Task: estimate the r2SCAN+rVV10 result for a vertical PtTe2/PtSe2 heterostructure of monolayers.
Answer: interlayer binding energy per unit area 15.32 meV/Å^2, separation between the two sheets 3.517 angstrom and interface dipole energy -0.187 eV

Q: What does r2SCAN+rVV10 give for PtSTe on SnS?
A: The interlayer binding energy per unit area is 18.42 meV/Å^2, the separation between the two sheets is 3.528 angstrom and the interface dipole energy is 0.016 eV.

Q: What does r2SCAN+rVV10 give for a vertical MoSeTe/W0.5Mo0.5S2 heterostructure of monolayers?
A: The interlayer binding energy per unit area is 17.64 meV/Å^2, the separation between the two sheets is 3.666 angstrom and the interface dipole energy is -0.097 eV.

Task: estimate the r2SCAN+rVV10 result for a vertical WSSe/PtSeTe heterostructure of monolayers.
Answer: interlayer binding energy per unit area 15.82 meV/Å^2, separation between the two sheets 3.704 angstrom and interface dipole energy 0.001 eV

Q: What does r2SCAN+rVV10 give for a vertical PtS2/PtSeTe heterostructure of monolayers?
A: The interlayer binding energy per unit area is 15.02 meV/Å^2, the separation between the two sheets is 3.534 angstrom and the interface dipole energy is 0.229 eV.

Q: What does r2SCAN+rVV10 give for a vertical Bi2Se3/GeI2 heterostructure of monolayers?
A: The interlayer binding energy per unit area is 11.64 meV/Å^2, the separation between the two sheets is 3.552 angstrom and the interface dipole energy is 0.092 eV.

Q: What does r2SCAN+rVV10 give for a vertical PtTe2/MoSe2 heterostructure of monolayers?
A: The interlayer binding energy per unit area is 15.80 meV/Å^2, the separation between the two sheets is 3.615 angstrom and the interface dipole energy is -0.067 eV.

Task: estimate the r2SCAN+rVV10 result for a vertical HfNCl/BiITe heterostructure of monolayers.
Answer: interlayer binding energy per unit area 11.34 meV/Å^2, separation between the two sheets 3.575 angstrom and interface dipole energy -0.074 eV